{"formula": "Al2Ge2Tb", "sg": "P-3m1, trigonal", "xc": "anisotropic Eliashberg theory in r²SCAN", "superconducting temperature by anisotropic Eliashberg theory in r2SCAN [K]": 0.0}
{"formula": "SrCa3Al3Si5", "sg": "P3m1", "xc": "anisotropic Eliashberg theory in r²SCAN", "superconducting temperature by anisotropic Eliashberg theory in r2SCAN [K]": 8.1}
{"formula": "Bi2Pb3Pd", "sg": "P4/mmm, tetragonal", "xc": "anisotropic Eliashberg theory in r²SCAN", "superconducting temperature by anisotropic Eliashberg theory in r2SCAN [K]": 5.9}
{"formula": "O4Zr3", "sg": "P-4m2, tetragonal", "xc": "anisotropic Eliashberg theory in r²SCAN", "superconducting temperature by anisotropic Eliashberg theory in r2SCAN [K]": 2.2}
{"formula": "MgZr3", "sg": "Pm-3m, cubic", "xc": "anisotropic Eliashberg theory in r²SCAN", "superconducting temperature by anisotropic Eliashberg theory in r2SCAN [K]": 2.0}
{"formula": "Ac2PbSe", "sg": "Cmcm, orthorhombic", "xc": "anisotropic Eliashberg theory in r²SCAN", "superconducting temperature by anisotropic Eliashberg theory in r2SCAN [K]": 2.0}
{"formula": "LaSi2Zn2", "sg": "I4/mmm, tetragonal", "xc": "anisotropic Eliashberg theory in r²SCAN", "superconducting temperature by anisotropic Eliashberg theory in r2SCAN [K]": 1.2}
{"formula": "Ta2Nb4C5N", "sg": "C2/m", "xc": "anisotropic Eliashberg theory in r²SCAN", "superconducting temperature by anisotropic Eliashberg theory in r2SCAN [K]": 12.2}
{"formula": "Tm4PtAl", "sg": "F-43m", "xc": "anisotropic Eliashberg theory in r²SCAN", "superconducting temperature by anisotropic Eliashberg theory in r2SCAN [K]": 1.7}
{"formula": "C3NbTi2", "sg": "P-3m1, trigonal", "xc": "anisotropic Eliashberg theory in r²SCAN", "superconducting temperature by anisotropic Eliashberg theory in r2SCAN [K]": 2.9}
{"formula": "Nb4Ti", "sg": "I4/m, tetragonal", "xc": "anisotropic Eliashberg theory in r²SCAN", "superconducting temperature by anisotropic Eliashberg theory in r2SCAN [K]": 19.5}
{"formula": "B6Li2ScTi", "sg": "P3m1, trigonal", "xc": "anisotropic Eliashberg theory in r²SCAN", "superconducting temperature by anisotropic Eliashberg theory in r2SCAN [K]": 10.2}
{"formula": "Zr2H3Se", "sg": "P-3m1", "xc": "anisotropic Eliashberg theory in r²SCAN", "superconducting temperature by anisotropic Eliashberg theory in r2SCAN [K]": 0.2}
{"formula": "Ge2Tc5W2", "sg": "I4mm, tetragonal", "xc": "anisotropic Eliashberg theory in r²SCAN", "superconducting temperature by anisotropic Eliashberg theory in r2SCAN [K]": 4.4}
{"formula": "B2N2Ti3", "sg": "R-3m, rhombohedral", "xc": "anisotropic Eliashberg theory in r²SCAN", "superconducting temperature by anisotropic Eliashberg theory in r2SCAN [K]": 2.7}
{"formula": "FeNiSi4", "sg": "P4/mmm, tetragonal", "xc": "anisotropic Eliashberg theory in r²SCAN", "superconducting temperature by anisotropic Eliashberg theory in r2SCAN [K]": 0.9}
{"formula": "Ho3S6Tm2", "sg": "C2/m, monoclinic", "xc": "anisotropic Eliashberg theory in r²SCAN", "superconducting temperature by anisotropic Eliashberg theory in r2SCAN [K]": 0.5}
{"formula": "ordered TiGe0.25Si0.75", "sg": "P2_1/m, monoclinic", "xc": "anisotropic Eliashberg theory in r²SCAN", "superconducting temperature by anisotropic Eliashberg theory in r2SCAN [K]": 0.0}
{"formula": "Al2Li", "sg": "P6_3/mmc, hexagonal", "xc": "anisotropic Eliashberg theory in r²SCAN", "superconducting temperature by anisotropic Eliashberg theory in r2SCAN [K]": 0.9}
{"formula": "C3Nb2Ti", "sg": "Immm, orthorhombic", "xc": "anisotropic Eliashberg theory in r²SCAN", "superconducting temperature by anisotropic Eliashberg theory in r2SCAN [K]": 7.6}
{"formula": "Ge2SrTc2", "sg": "Imma, orthorhombic", "xc": "anisotropic Eliashberg theory in r²SCAN", "superconducting temperature by anisotropic Eliashberg theory in r2SCAN [K]": 1.4}
{"formula": "Ba3Ga2Ge4", "sg": "P-62m, hexagonal", "xc": "anisotropic Eliashberg theory in r²SCAN", "superconducting temperature by anisotropic Eliashberg theory in r2SCAN [K]": 0.9}
{"formula": "ordered Hf0.125Zr0.875N", "sg": "Fm-3m, cubic", "xc": "anisotropic Eliashberg theory in r²SCAN", "superconducting temperature by anisotropic Eliashberg theory in r2SCAN [K]": 14.1}
{"formula": "Bi2S6Ta3", "sg": "P6_3/mcm, hexagonal", "xc": "anisotropic Eliashberg theory in r²SCAN", "superconducting temperature by anisotropic Eliashberg theory in r2SCAN [K]": 2.1}
{"formula": "O2PbZr2", "sg": "I4/mmm, tetragonal", "xc": "anisotropic Eliashberg theory in r²SCAN", "superconducting temperature by anisotropic Eliashberg theory in r2SCAN [K]": 3.3}
{"formula": "B2Mg", "sg": "I4_1/amd, tetragonal", "xc": "anisotropic Eliashberg theory in r²SCAN", "superconducting temperature by anisotropic Eliashberg theory in r2SCAN [K]": 0.4, "expt.": "B2Mg (hexagonal, P6/mmm): superconducting temperature = 39 K"}
{"formula": "ordered Ta0.2Nb0.8Cd", "sg": "Amm2, orthorhombic", "xc": "anisotropic Eliashberg theory in r²SCAN", "superconducting temperature by anisotropic Eliashberg theory in r2SCAN [K]": 6.2}
{"formula": "CsNi2P2", "sg": "I4/mmm, tetragonal", "xc": "anisotropic Eliashberg theory in r²SCAN", "superconducting temperature by anisotropic Eliashberg theory in r2SCAN [K]": 1.3}
{"formula": "YC", "sg": "C2/m", "xc": "anisotropic Eliashberg theory in r²SCAN", "superconducting temperature by anisotropic Eliashberg theory in r2SCAN [K]": 2.3}
{"formula": "ScSe", "sg": "P6_3/mmc, hexagonal", "xc": "anisotropic Eliashberg theory in r²SCAN", "superconducting temperature by anisotropic Eliashberg theory in r2SCAN [K]": 3.0}
{"formula": "C3ScW2", "sg": "P6_3/mmc, hexagonal", "xc": "anisotropic Eliashberg theory in r²SCAN", "superconducting temperature by anisotropic Eliashberg theory in r2SCAN [K]": 7.2}
{"formula": "B4Ti4Zn", "sg": "Immm, orthorhombic", "xc": "anisotropic Eliashberg theory in r²SCAN", "superconducting temperature by anisotropic Eliashberg theory in r2SCAN [K]": 0.0}